Simulation summary

PBE0-D3(BJ)//ωB97X-D3(BJ) gives gaseous Ge(dmamp) (name: (1-dimethylamino-2-methyl-2-propoxo)germanium) (remark: not checked against measurements) a vertical ionization energy of 5.42 eV, an adiabatic ionization energy of 5.19 eV, an adiabatic electron affinity (the anion is rearranged) of 0.18 eV and an anion vertical detachment energy (the anion is rearranged) of 0.95 eV.
optB88-vdW//rev-vdW-DF2 predicts that the reaction dmap* + N2H4* → Hdmap* + NH2NH* on Cu(111) (Hdmap: 1-dimethylamino-2-propanol, dmap: 1-dimethylamino-2-propoxide) (remark: not checked against measurements) has a reaction energy (each species adsorbed separately) of 0.39 eV.